First-principles data

Task: estimate the r2SCAN+rVV10 result for AgI2 [#2].
Answer: hole density of states mass 1.0 m_e, effective density of valence states at 300 K 2.6e+19 per cm³ and distance to the next valence band 0.12 eV

Q: What does r2SCAN+rVV10 give for F2O3Te2 [#2]?
A: The hole density of states mass is 3.1 m_e, the effective density of valence states at 300 K is 1.4e+20 per cm³ and the distance to the next valence band is 0.16 eV.

Task: estimate the r2SCAN+rVV10 result for B4CaH20N2 [#41].
Answer: hole density of states mass 3.3 m_e, effective density of valence states at 300 K 1.5e+20 per cm³ and distance to the next valence band 0.00 eV

Task: estimate the r2SCAN+rVV10 result for PaSe4Tm [#12].
Answer: hole density of states mass 0.84 m_e, effective density of valence states at 300 K 1.9e+19 per cm³ and distance to the next valence band 0.70 eV

Q: What does r2SCAN+rVV10 give for MoS4Ta [#6]?
A: The hole density of states mass is 4.5 m_e, the effective density of valence states at 300 K is 2.4e+20 per cm³ and the distance to the next valence band of its spin is 0.23 eV.

Task: estimate the r2SCAN+rVV10 result for calcium selenite (CaSeO3) [#14].
Answer: hole density of states mass 2.1 m_e, effective density of valence states at 300 K 7.5e+19 per cm³ and distance to the next valence band 0.28 eV

Task: estimate the r2SCAN+rVV10 result for CdI2S6 [#12].
Answer: hole density of states mass 7.0 m_e, effective density of valence states at 300 K 4.7e+20 per cm³ and distance to the next valence band 0.21 eV

Task: estimate the r2SCAN+rVV10 result for CsRb(NH2)2 [Pm].
Answer: hole density of states mass 4.7 m_e, effective density of valence states at 300 K 2.6e+20 per cm³ and distance to the next valence band 0.19 eV

Task: estimate the r2SCAN+rVV10 result for Cl2FHo [#71].
Answer: hole density of states mass 4.8 m_e, effective density of valence states at 300 K 2.7e+20 per cm³ and distance to the next valence band 0.06 eV

Q: What does HSE06 give for Ca2GaMnO5 [#46]?
A: The hole density of states mass is 1.0 m_e and the effective density of valence states at 300 K is 2.6e+19 per cm³.

Task: estimate the r2SCAN+rVV10 result for C3H5AgOS2 [P21/c].
Answer: hole density of states mass 9.1 m_e, effective density of valence states at 300 K 6.8e+20 per cm³ and distance to the next valence band 0.00 eV

Task: estimate the r2SCAN+U+rVV10 result for HgFeBrF4 [C2/m].
Answer: hole density of states mass 9.4 m_e, effective density of valence states at 300 K 7.3e+20 per cm³ and distance to the next valence band of its spin 0.44 eV

Task: estimate the r2SCAN+rVV10 result for C5H3ClCuNS [#14].
Answer: hole density of states mass 7.0 m_e, effective density of valence states at 300 K 4.7e+20 per cm³ and distance to the next valence band 0.07 eV

Q: What does r2SCAN+rVV10 give for AsSSe [#12]?
A: The hole density of states mass is 2.1 m_e, the effective density of valence states at 300 K is 7.6e+19 per cm³ and the distance to the next valence band is 0.50 eV.

Q: What does r2SCAN+U+rVV10 give for CoFeBrCl4 [C2/m]?
A: The hole density of states mass is 12 m_e, the effective density of valence states at 300 K is 1e+21 per cm³ and the distance to the next valence band of its spin is 0.22 eV.

Q: What does r2SCAN+rVV10 give for AuI6Li [#2]?
A: The hole density of states mass is 3.4 m_e, the effective density of valence states at 300 K is 1.6e+20 per cm³ and the distance to the next valence band is 0.02 eV.